| formula | space group | case | functional | remark | result |
|---|---|---|---|---|---|
| MoW2N3 | Cm | - | r²SCAN | - | DOS near E_F (about ±0.2 eV) 0.503 states/eV per atom; orientationally averaged unscreened plasma frequency 6.924 eV; orientation-averaged ρλ product 6.461 10⁻¹⁶ Ω m² |
| Fe4AlGa3Ge4 | I4mm | - | SevenNet-l3i5 (machine-learned potential) | - | B_0 108 GPa |
| CaHfN2 | I-42d | - | HSE | - | calculated smallest valence-to-conduction band gap at the same k-point 3.759 eV |
| PtAg2Zn3 | P4/mmm | - | r²SCAN | without LO-TO splitting | ω_max(Γ) 195 cm^-1 |
| AgAlSiS4 | I-4 | - | r2SCAN+rVV10 | - | calculated smallest valence-to-conduction band gap at the same k-point 3.365 eV |
| Al4PAsSb2 | Amm2 | - | SevenNet-0 (machine-learned potential) | - | cell volume per atom 25.6 Å³ per atom |
| CuIn3P2Te2 | P-4m2 | - | r²SCAN | - | lowest optical phonon frequency at Γ (imaginary shown as negative) 44.18 cm^-1 |
| TaWSe2Te2 | P3m1 | - | rev-vdW-DF2 | - | heat of formation -0.37 eV per atom |
| MgCdSSe | R3m | - | GGA-PBEsol | - | lowest optical phonon frequency at Γ (imaginary shown as negative) 53.88 cm^-1; κ_l,avg (300 K) 8.439 W/m-K; in-plane (⊥ c) lattice thermal conductivity at 300 K 9.360 W/m-K; lattice thermal conductivity parallel to c (300 K) 6.598 W/m-K; average lattice thermal conductivity of the isotopically pure crystal at 300 K 8.685 W/m-K |
| La6MnZnN2 | I4/mmm | - | r²SCAN | - | DOS near E_F (about ±0.2 eV) 0.733 states/eV per atom; degree of spin polarisation around E_F -28.47 %; maximum site-projected spin moment 4.557 μB |
| HfSn2GeO8 | Cmmm | - | GGA-PBEsol | - | polycrystalline shear wave velocity 3.680 km/s; θ_D from elastic constants 540.6 K |
| ordered Zr0.5Ti0.5TaSi | I4mm | - | PET-OMAD-S (machine-learned potential) | doubtful: the cell and its end members may not have kept one structure | E_mix (ref. ZrTaSi and TiTaSi, both I4/mmm) 13.39 meV/atom |
| Hg3Se2Te | C222 | - | Stillinger-Weber (force field) | - | cell volume per atom 29.9 Å³ per atom |
| rhombohedral ZIS | R3m | (0001) biaxial strain, ε = +0.5% | r2SCAN+D3(BJ) | - | lowest optical phonon frequency at Γ (imaginary shown as negative) 34.06 cm^-1 |
| LiS (lithium persulfide) | P-6m2 | - | DFT-LDA | - | cell volume per atom 15.9 Å³ per atom |
| CaPd2PGe | I4mm | - | r²SCAN | - | phonon-limited basal-plane resistivity at 300 K 41.32 μΩ cm; ρ_ph(300 K) along c 18.19 μΩ cm; electron-phonon mass enhancement parameter λ 0.533; electron mean free path at 300 K 5.220 nm |